DFT results

According to HSE06 ΔSCF on r2SCAN+rVV10 geometries, a surface Hf atom (bonded to 7 O; 1.5 Å below the adsorbate-free surface's top heavy atom) beside intact adsorbed SF6 on hydroxylated monoclinic HfO2(-111), with 2.3 terminal OH and 2.3 bridging OH per nm² (coverage 0.76 per nm²) (remark: its lab check passed, but had no case like this; less sure for a transition metal in a compound) has a core-level Hf 4f7/2 binding-energy shift (relative to the substrate's own line) of 0.34 eV.